low-density amorphous InGaZnO4 (5.53 g/cm³), O atom (bonded to 1 In, 1 Ga and 1 Zn; 3.21 Å from the defect) at an O vacancy holding two H (charge +2; as one H on metal and a hydroxyl; the missing O was bonded to 2 In and 2 Zn; nearest metals In at 1.9 Å, In at 2.1 Å, Zn at 2.4 Å, Zn at 3.1 Å and Ga at 3.6 Å) / LAK on r2SCAN geometries (remark: such values missed their lab check; a learned potential made the glass; the sign means little, as η is near 1) / quadrupole coupling C_Q of ¹⁷O: -3.37 MHz